First-principles data

Within optB88-vdW//r²SCAN+rVV10, an inhibitor layer of benzaldehyde (bound by benzaldehyde → C7H5O* + ½ H2) on bare Cu(111) (1.48 nm² cell) (remark: r2SCAN+rVV10 missed its lab check on layers' densities and losses; the full layer is unfavourable at 200 °C and 100 Pa; this layer may not form) is found to have an areal density at saturation (limit: no sites left, or further molecules bound more than 0.5 eV less strongly than the first) of 4.7 molecules per nm².